amorphous SiO₂ film surface with an areal OH density of 4.1/nm², reaction O-H* + Si(NCO)4 → O-Si(NCO)3* + HNCO, surface cell area 1.45 nm², p = 10 Pa | transition-state theory on HSE06-D3(BJ)//r2SCAN+rVV10 (remark: not checked against measurements; one patch of a glass that a learned potential made; the slab has a lower form) | kB T² d ln k_des/dT for the gaseous product at 250 °C 0.48 eV | log10 k_des (k_des in s⁻¹) for the gaseous product at 250 °C 12.2